First-principles data

At the SCAN level, Ti2WMoSi4 in Pm (+1% biaxial strain in the (001) plane) shows a density of states within about 0.2 eV of the Fermi level of 0.418 states/eV per atom.

At the DFT-r2SCAN level, Zr<sub>3</sub>Ga<sub>2</sub> in P4/mbm, No. 127 shows a density of states within about 0.2 eV of the Fermi level of 1.013 states/eV per atom.

According to DFT-PBEsol, Co<sub>3</sub>Cu in I4/mmm, No. 139 has a density of states within about 0.2 eV of the Fermi level of 1.300 states/eV per atom, a mean Fermi velocity of 2.454 10⁵ m/s, a spin polarisation near the Fermi level of -74.53 % and a largest spin moment on one atom of 1.774 μB.

At the DFT-PBE level, BaFe<sub>2</sub>PbO<sub>6</sub> in P4/mmm, No. 123 shows a density of states within about 0.2 eV of the Fermi level of 0.218 states/eV per atom, a spin polarisation near the Fermi level of -8.97 % and a largest spin moment on one atom of 2.860 μB.

At the optB86b-vdW level, LiAuSn<sub>2</sub> in P-3m1, No. 164 (-1.5% axial strain in the [0001] direction) shows a density of states within about 0.2 eV of the Fermi level of 0.355 states/eV per atom and a mean Fermi velocity of 9.589 10⁵ m/s.

According to DFT-PBEsol, TaIrSi<sub>2</sub> in Pmn2<sub>1</sub>, No. 31 has a density of states within about 0.2 eV of the Fermi level of 0.403 states/eV per atom.

According to DFT-r2SCAN, rock-salt GaP in Fm-3m has a density of states within about 0.2 eV of the Fermi level of 0.517 states/eV per atom, a mean Fermi velocity of 8.149 10⁵ m/s and an energy relative to the wurtzite structure of 456.0 meV/atom.

According to DFT-PBE, L12 PtNi3 in Pm-3m has a density of states within about 0.2 eV of the Fermi level of 1.634 states/eV per atom, a mean Fermi velocity of 2.509 10⁵ m/s, a spin polarisation near the Fermi level of -67.34 %, a shear modulus (Hill average) of 90.94 GPa, a Young's modulus (Hill average) of 237.6 GPa and an elastic constant C11 of 282.7 GPa.

According to DFT-PBE, Pt<sub>4</sub>Au<sub>3</sub> in R3m, No. 160 (+2% axial strain in the [0001] direction) has a density of states within about 0.2 eV of the Fermi level of 0.884 states/eV per atom.

At the optB88-vdW level, HfZrTiN<sub>3</sub> in P3m1, No. 156 shows a density of states within about 0.2 eV of the Fermi level of 0.354 states/eV per atom.

At the DFT-PBE level, ordered ZrIn<sub>1.5</sub>Al<sub>1.5</sub> in P-4m2, No. 115 shows a density of states within about 0.2 eV of the Fermi level of 0.523 states/eV per atom.

At the DFT-PBEsol level, B11 TiCu shows a density of states within about 0.2 eV of the Fermi level of 0.616 states/eV per atom and a mean Fermi velocity of 3.643 10⁵ m/s.

At the DFT-PBEsol level, Ti in Im-3m shows a density of states within about 0.2 eV of the Fermi level of 2.151 states/eV per atom and a mean Fermi velocity of 3.120 10⁵ m/s.

According to DFT-PBEsol, bismuth antimonide (BiSb) in P6<sub>3</sub>/mmc, No. 194 (remark: doubtful) has a density of states within about 0.2 eV of the Fermi level of 0.439 states/eV per atom.

At the r2SCAN+SOC level, L12 PdCu3 in Pm-3m shows a density of states within about 0.2 eV of the Fermi level of 0.352 states/eV per atom and a mean Fermi velocity of 6.718 10⁵ m/s.

According to DFT-r2SCAN, ZrVCN in P4/mmm, No. 123 (remark: doubtful) has a density of states within about 0.2 eV of the Fermi level of 0.605 states/eV per atom, a mean Fermi velocity of 4.086 10⁵ m/s, a shear modulus (Hill average) of 180.2 GPa, a Young's modulus (Hill average) of 442.2 GPa, an elastic constant C11 of 557.4 GPa and an elastic constant C12 of 195.9 GPa.